DFT results

transition-state theory on rev-vdW-DF2//r2SCAN+rVV10 gives the reaction MoCl5 → MoCl4* + Cl* at a full inhibitor layer of bis(dimethylamino)dimethylsilane (bound by SiMe2(NMe2)2 + H* → SiC4H12N* + C2H7N; 2.0 per nm²), less one molecule per cell, on amorphous TiO2 with 4.1×10¹⁴ OH/cm² (at a gas pressure of 10 Pa, in a 1.46 nm² simulation cell) (remark: not checked against measurements; from a constrained structure, not a true saddle; one patch of a glass that a learned potential made; with estimated vibrations) a decadic logarithm of the rate coefficient in s⁻¹ for reaction out of the adsorbed state at 400 °C of 8.9. transition-state theory on HSE06-D3(BJ)//r2SCAN+rVV10 predicts that the reaction Cl* + Si2H6 → SiH3* + SiH3Cl on Si(100)-(2×1), with one Cl on each dimer atom (1.18 nm² cell, gas at 10 Pa) (remark: r2SCAN+rVV10 missed its lab check on sticking probabilities; a higher saddle may lie on the way; a lower, reacted state exists; the saddle covers only part of the step; with estimated vibrations) has a decadic logarithm of the rate coefficient in s⁻¹ for reaction out of the adsorbed state at 250 °C of -11.2. transition-state theory on rev-vdW-DF2//r2SCAN+rVV10 gives the reaction O-H* + TaCl5 → O-TaCl4* + HCl at a full inhibitor layer of (dimethylamino)trimethylsilane (bound by SiMe3(NMe2) + H* → SiC3H9* + C2H7N; 0.7 per nm²) on methylated amorphous SiO2 (a model of SiOCH), with 2.8 Si-CH3 and 1.4 OH per nm² (1.45 nm² cell, gas at 10 Pa) (remark: not checked against measurements; one patch of a glass that a learned potential made; the slab may have a lower form; with estimated vibrations) a decadic logarithm of the rate coefficient in s⁻¹ for reaction out of the adsorbed state at 400 °C of -1.5. transition-state theory on optB88-vdW//r2SCAN+rVV10 gives the reaction [CHO2]* + Ru(EtCp)2 → EtCp* + [CHO2]Ru(EtCp) (Ru(EtCp)2 = bis(ethylcyclopentadienyl)ruthenium) at a full inhibitor layer of HCOOH (bound by HCOOH + NH2* → CHO2* + NH3; 4.3 per nm²) on amorphous Si3N4, surface groups: 4.3 NH2/nm² + 4.3 NH/nm² (at a gas pressure of 10 Pa, in a 1.16 nm² simulation cell) (remark: not checked against measurements; a higher saddle may lie on the way; from a constrained structure, not a true saddle; its edge-sharing tetrahedra may be unusually reactive; one patch of a glass that a learned potential made; the slab has a lower form; with estimated vibrations) a decadic logarithm of the rate coefficient in s⁻¹ for reaction out of the adsorbed state at 250 °C of -26.6. transition-state theory on optB88-vdW//r2SCAN+rVV10 gives the reaction Hf(NMe2)4 → Hf(NMe2)3* + NMe2* (Hf(NMe2)4 = tetrakis(dimethylamido)hafnium) at a full inhibitor layer of butyl(dimethylamino)dimethylsilane (bound by SiMe2(nBu)(NMe2) → SiC8H20N* + ½ H2; 1.3 per nm²) on clean (111) surface of copper (at a gas pressure of 10 Pa, in a 1.48 nm² simulation cell) (remark: not checked against measurements; an unconfirmed saddle; the inhibitors move aside, over an unknown barrier; with estimated vibrations) a decadic logarithm of the rate coefficient in s⁻¹ for reaction out of the adsorbed state at 250 °C of -1.5. transition-state theory on rev-vdW-DF2//r2SCAN+rVV10 predicts that the reaction Mo(C6H6)2 → Mo(C6H6)* + C6H6 at a full inhibitor layer of acetylacetone (enol) (bound by Hacac + OH* → C5H7O2* + H2O; 3.6 per nm²) on amorphous Al2O3 with 7.2×10¹⁴ OH/cm² (at a gas pressure of 10 Pa, in a 1.11 nm² simulation cell) (remark: not checked against measurements; a higher saddle may lie on the way; from a constrained structure, not a true saddle; one patch of a glass that a learned potential made; the slab has a lower form; with estimated vibrations) has a decadic logarithm of the rate coefficient in s⁻¹ for reaction out of the adsorbed state at 250 °C of -31.7. transition-state theory on rev-vdW-DF2//r2SCAN+rVV10 gives the reaction O-H* + Ru(tmm)(CO)3 → O-Ru(CO)3(tmm·H)* (Ru(tmm)(CO)3 = tricarbonyl(trimethylenemethane)ruthenium) at a full inhibitor layer of butylphosphonic acid (bound by BuPO3H2 + OH* → PC4H10O3* + H2O; 3.3 per nm²) on amorphous HfO2 with 6.7×10¹⁴ OH/cm² (at a gas pressure of 10 Pa, in a 1.19 nm² simulation cell) (remark: not checked against measurements; a higher saddle may lie on the way; from a constrained structure, not a true saddle; one patch of a glass that a learned potential made; with estimated vibrations) a decadic logarithm of the rate coefficient in s⁻¹ for reaction out of the adsorbed state at 250 °C of -14.4. transition-state theory on rev-vdW-DF2//r2SCAN+rVV10 predicts that the reaction [C4H9S]* + RuCpEt(CO)2 → Et* + [C4H9S]Ru(C5H5)(CO)2 (RuCpEt(CO)2 = dicarbonyl(cyclopentadienyl)(ethyl)ruthenium) at a full inhibitor layer of butanethiol (bound by BuSH → C4H9S* + ½ H2; 5.7 per nm²) on clean (0001) surface of ruthenium (at a gas pressure of 10 Pa, in a 1.57 nm² simulation cell) (remark: not checked against measurements; from a constrained structure, not a true saddle; with estimated vibrations) has a decadic logarithm of the rate coefficient in s⁻¹ for reaction out of the adsorbed state at 250 °C of -46.8.